* HgZn5Se3Te3 (Cm), neutral Zn vacancy (site 4 of 5), 36-atom cell, from the pure elements: DFT-PBEsol defect formation enthalpy ΔHf 2.2 eV
* PtCu6 (R-3), neutral Pt vacancy, 28-atom cell, Cu-rich: DFT-r2SCAN defect formation enthalpy ΔHf 1.3 eV